Computed values

Task: estimate the DFT-HSE06 result for Si_Se defect in a free-standing 1T-PtSe$_2$ monolayer (remark: a hybrid suits the metal reservoir poorly; not checked against measurements).
Answer: formation energy when neutral (from diamond-structure Si and solid Se) 0.99 eV